Simulation summary

At the AM05 level, SrCaNI (space group P-3m1) (-1% biaxial strain in the (0001) plane) shows an E_strain of 1.821 meV per atom and a mean in-plane stress σ∥ (positive = tensile) of -1.227 GPa.